DFT results

| Formula | Symmetry | Method | Density [g/cm³] | Energy above competing phases [meV/atom] | Cohesive energy [eV/atom] | States at Fermi level [per eV per atom] |
|---|---|---|---|---|---|---|
| AcCuGe | P6₃/mmc, hexagonal | r²SCAN | 8.38 | -60 | 4.44 | 0.19 |